First-principles data

At the MACE-MPA-0 (machine-learned potential) level, ordered Sn0.5Si1.5GeC (Cm) (at 1.5 GPa) shows a cell volume per atom of 15.9 Å³/atom.
According to MACE-MPA-0 (machine-learned potential), AgIn6Sn (P4/mmm) has a cell volume per atom of 25.8 Å³/atom.